DFT results

| formula | symmetry | theory | result |
|---|---|---|---|
| Cs2Hg3Br8 | Cm | r2SCAN+rVV10 | mean net atomic charge of Cs from Bader analysis 0.86 e; mean net atomic charge of Hg from Bader analysis 0.66 e; mean net atomic charge of Br from Bader analysis -0.46 e |
| tetragonal AlLaSn2 | P4/mmm | DFT (r2SCAN) | mean net atomic charge of La from Bader analysis 1.25 e; mean net atomic charge of Al from Bader analysis -0.08 e; mean net atomic charge of Sn from Bader analysis -0.59 e |
| rhombohedral Ag2La2Zn15 | R-3m | DFT (r2SCAN) | mean net atomic charge of La from Bader analysis 1.42 e; mean net atomic charge of Ag from Bader analysis -0.38 e; mean net atomic charge of Zn from Bader analysis -0.14 e |
| tetragonal MoW2 | I4/mmm | DFT (r2SCAN) | mean net atomic charge of W from Bader analysis -0.05 e; mean net atomic charge of Mo from Bader analysis 0.09 e |
| orthorhombic Ag3La2Zn2 | Cmcm | DFT (r2SCAN) | mean net atomic charge of La from Bader analysis 1.46 e; mean net atomic charge of Ag from Bader analysis -0.85 e; mean net atomic charge of Zn from Bader analysis -0.18 e |
| tetragonal GaRh2Zn2 | P4/mbm | DFT (r2SCAN) | mean net atomic charge of Rh from Bader analysis -0.65 e; mean net atomic charge of Zn from Bader analysis 0.41 e; mean net atomic charge of Ga from Bader analysis 0.49 e |
| C26H22CuN8O12 | P-1 | r2SCAN+rVV10 | mean net atomic charge of Cu from Bader analysis 1.19 e; mean net atomic charge of C from Bader analysis 0.70 e; mean net atomic charge of O from Bader analysis -1.25 e; mean net atomic charge of N from Bader analysis -1.32 e; mean net atomic charge of H from Bader analysis 0.28 e |
| orthorhombic AuCa4Sn3 | Pmm2 | DFT (r2SCAN) | mean net atomic charge of Ca from Bader analysis 1.38 e; mean net atomic charge of Au from Bader analysis -1.70 e; mean net atomic charge of Sn from Bader analysis -1.27 e |
| orthorhombic P3Se8Ta2 | Pbam | r2SCAN+rVV10 | mean net atomic charge of Ta from Bader analysis 1.78 e; mean net atomic charge of P from Bader analysis 0.09 e; mean net atomic charge of Se from Bader analysis -0.48 e |
| CrNb4C2S4 | P2/m | DFT (r2SCAN) | mean net atomic charge of Cr from Bader analysis 1.30 e; mean net atomic charge of Nb from Bader analysis 1.68 e; mean net atomic charge of C from Bader analysis -1.89 e; mean net atomic charge of S from Bader analysis -1.06 e |
| tetragonal CuMnPt2 | P4/mmm | DFT (r2SCAN) | mean net atomic charge of Mn from Bader analysis 1.05 e; mean net atomic charge of Pt from Bader analysis -0.67 e; mean net atomic charge of Cu from Bader analysis 0.30 e |
| monoclinic BiScSe3 | P21/m | r2SCAN+rVV10 | mean net atomic charge of Bi from Bader analysis 1.15 e; mean net atomic charge of Sc from Bader analysis 1.81 e; mean net atomic charge of Se from Bader analysis -0.98 e |
| C8H10Cl6Mo2O5S | P-1 | r2SCAN+rVV10 | mean net atomic charge of Mo from Bader analysis 2.18 e; mean net atomic charge of H from Bader analysis 0.08 e; mean net atomic charge of C from Bader analysis 0.01 e; mean net atomic charge of O from Bader analysis -1.08 e; mean net atomic charge of S from Bader analysis 3.22 e; mean net atomic charge of Cl from Bader analysis -0.51 e |
| tetragonal Ge4La2MnRh3 | P-4m2 | DFT (r2SCAN) | mean net atomic charge of La from Bader analysis 1.55 e; mean net atomic charge of Mn from Bader analysis 0.59 e; mean net atomic charge of Rh from Bader analysis -0.69 e; mean net atomic charge of Ge from Bader analysis -0.40 e |
| tetragonal ordered AgIn0.5Ga0.5Te2 | I-42m | r2SCAN+rVV10 | mean net atomic charge of Ag from Bader analysis 0.13 e; mean net atomic charge of In from Bader analysis 0.84 e; mean net atomic charge of Ga from Bader analysis 0.72 e; mean net atomic charge of Te from Bader analysis -0.45 e |
| monoclinic C15H17NO3 | P21 | r2SCAN+rVV10 | mean net atomic charge of C from Bader analysis 0.27 e; mean net atomic charge of H from Bader analysis 0.05 e; mean net atomic charge of O from Bader analysis -1.20 e; mean net atomic charge of N from Bader analysis -1.25 e |